Simulation summary

the gas-phase dissociative electron attachment e⁻ + Sn(CH2Ph)Cl3 → SnCl3 + CH2Ph⁻ was studied in PBE0-D3(BJ)//ωB97X-D3(BJ) (remark: not checked against measurements), where its thermochemical threshold energy at 0 K equals 1.48 eV.